Calculated properties

formula	symmetry	system	theory	remark	result
ScTaO4	P2/m	-	r²SCAN+D3(BJ)	-	computed min. direct gap 3.967 eV
cubic perovskite UKO3	-	Mo incorporated on the U sublattice, 1 in 7	LDA+U	-	M_tot per cell 7 μ_B; largest on-site spin moment 0.851 μ_B
TiTaSi2	R-3m	(11-20) surface, 5.4 Å film	PBEsol	-	surface energy per unit area 2.13 J m-2
Mg14ZnGa	P-6m2	neutral Zn interstitial, 48-atom cell, from the pure elements	HSE06	doubtful: it includes the strain energy of another functional's geometry	defect formation energy 1.07 eV
Mn2WSi	Fm-3m	Nb incorporated on the W sublattice, 1 in 8	PBEsol	-	substitutional energy -0.40 eV
titanite-type CaGe2O5	C2/c	Zn substituting for Ge (6-fold site), 1 in 8	PBEsol	-	M_tot per cell 2 μ_B; largest on-site spin moment 0.384 μ_B
ZnV2O4	I41/amd	Pd substituting for Zn, 1 in 4	r2SCAN	not the ground state	spin polarisation near the Fermi level 99.94 %; M_tot per cell 14 μ_B; largest on-site spin moment 1.577 μ_B
Y6Sb5Se	C2/m	(010) surface, 6.4 Å film	HSE03	doubtful: it includes the strain energy of another functional's geometry	surface energy per unit area 1.20 J m-2
CaV3O8	C2/m	(110) surface, 14.0 Å film	LDA+U	doubtful: it includes the strain energy of another functional's geometry	surface energy per unit area 1.28 J m-2
CuPd8Si2	Immm	-	PET-MAD-S 1.6 (machine-learned potential)	-	volume 14.4 Å^3/atom
ZnBeSe2	Cm	neutral Se self-interstitial, 32-atom cell	r2SCAN	-	largest displacement of a host atom 1.120 Å
Al9Nb2Ti	Fmmm	neutral Nb monovacancy, 36-atom cell	PBEsol	-	density of states within about 0.4 eV of the Fermi energy 0.324 states/eV per atom
Pt2SSe3	-	neutral Se vacancy (site 2 of 6) in a sheet, 36-atom cell, from the pure elements	PBEsol	-	defect formation energy 1.89 eV
L-Mg2NF	-	(001) surface, 10.0 Å film	PET-OMAD-S (machine-learned potential)	-	surface energy per unit area 0.90 J m-2
Al3Ni2Pt	P-3m1	(10-10) surface, 10.8 Å film	TM	doubtful: it includes the strain energy of another functional's geometry	surface energy per unit area 2.23 J m-2
SnLaO	P4/nmm	-	LDA	-	density of states within about 0.2 eV of the Fermi energy 0.253 states/eV per atom
MoTa4	I4/mmm	(001) surface, 8.2 Å film	rMS-RPBEl	-	density of states within about 0.2 eV of the Fermi energy 0.937 states/eV per atom
Ga2Ti3N	P4132	C incorporated on the N sublattice, 1 in 4	PBEsol	-	density of states within about 0.4 eV of the Fermi energy 0.730 states/eV per atom
Sn2Ir3Sc2	R3m	neutral Sc antisite on the Sn site (7-fold site), 28-atom cell	PBEsol	-	density of states within about 0.4 eV of the Fermi energy 0.450 states/eV per atom
LaTi3O7	P21/m	-	r²SCAN+D3(BJ)	doubtful: the average over energy may be far from the value at the Fermi level itself, and can even change the other way	density of states within about 0.4 eV of the Fermi energy 0.256 states/eV per atom
Cd5S2Se3	I-4m2	neutral Cd vacancy (next to 4 S), 30-atom cell, from the pure elements	HSE06	doubtful: it includes the strain energy of another functional's geometry	defect formation energy 5.21 eV
Pt2YbB	P6222	neutral B monovacancy, 36-atom cell, from the pure elements	SevenNet-0 (machine-learned potential)	-	defect formation energy 1.02 eV
InAu3Pd	Cmcm	-	PBEsol	-	bulk modulus K 157 GPa
ordered Ga2S1.5Te1.5	Cm	free-standing 2D crystal, 2 layers	rVV10	-	energy of cleavage 0.28 J m-2